Calculated properties

Formula & Symmetry & Theory & Migration barrier for interstitial He along the easiest path [eV] \\
\hline
BaLaAlO4 & P2_12_12_1, No. 19 & r²SCAN (on a learned potential's structures, which DFT didn't relax again where its forces were small, with any size correction from that potential's own relaxations) & 0.76 \\